Simulation summary

| Crystal | Symmetry | Method | Remark | Mixing enthalpy with respect to R3̄m Pt₃Au₂ and R3̄m Pt₃Ag₂ [meV atom⁻¹] |
|---|---|---|---|---|
| Pt₃AgAu | Cm, no. 8 | SOGGA | doubtful: it includes the strain energy of another functional's geometry | -9.396 |